{"compound": "Sc6FeSe2", "space_group": "P-62m", "system": "(10-10) surface plane, d_slab = 19.0 Å", "method": "DFT-HSE06", "remark": "doubtful: it includes the strain energy of another functional's geometry", "γ_surf [J/m^2]": 0.50}